Within PET-OMat, anharmonic (SCPH), on a structure that the potential relaxed and DFT didn't, dithallium tritelluride (space group C2/c) (temperature: 600) is found to have a lowest static frequency in the superlattice at 600 K by SCPH in a learned potential of 9 cm⁻¹, a static frequency of the softest mode that doubles the cell at 600 K by SCPH in a learned potential of 11 cm⁻¹, a static frequency of the lowest optical mode at Γ at 600 K by SCPH in a learned potential of 17 cm⁻¹, a static frequency of the lowest optical mode at Γ, if it's polar, at 600 K by SCPH in a learned potential of 17 cm⁻¹, an anharmonicity σ at 600 K by SCPH in a learned potential of 0.57 and a volume at 600 K by SCPH in a learned potential of 37.48 Å³ per atom.
TlAgSb2Te4 (space group R-3m) (temperature: 600) was studied in PET-OMAD, anharmonic (SCPH), on a structure that the potential relaxed and DFT didn't, where its lowest static frequency in the superlattice at 600 K by SCPH in a learned potential equals 16 cm⁻¹, its static frequency of the softest mode that doubles the cell at 600 K by SCPH in a learned potential equals 16 cm⁻¹, its static frequency of the lowest optical mode at Γ at 600 K by SCPH in a learned potential equals 31 cm⁻¹, its anharmonicity σ, with zero-point motion, at 600 K by SCPH in a learned potential equals 0.49, its volume at 600 K by SCPH in a learned potential equals 30.73 Å³ per atom and its vibrational free energy at 600 K by SCPH in a learned potential equals -270.3 meV per atom.